Compound; Symmetry; System; Theory; Remark; Result
Ti4CAs2N; P-3m1; on the lattice of Ti4CSb2N; mBEEF; -; electronic DOS in a window of about ±0.2 eV centered on the Fermi energy 0.567 states/eV per atom
HfZrTiTe6; P3m1; -; r²SCAN+D3(BJ); -; "mass per unit volume 6.797 g cm⁻³; mean nearest-neighbor separation 2.849 Å; cell length a 3.913 Å; unit cell dimension c 19.95 Å; avg. NN distance at the Te site (3 neighbors) 2.849 Å"
Ca2AsI; R3m; -; HSE06 hybrid DFT; doubtful: it includes the strain energy of another functional's geometry; enthalpy of formation -1.5 eV atom⁻¹
TaIrPtNi; I-4m2; -; MACE-MPA-0 (machine-learned potential); -; enthalpy of formation -0.6 eV atom⁻¹